Simulation summary

DFT (PBEsol) gives Rh2Pt2Cu3 [C2/m, no. 12] (constrained to the Co2Pt2Cu3 lattice) an electronic DOS in a window of about ±0.2 eV centered on the Fermi energy of 0.982 states/eV per atom.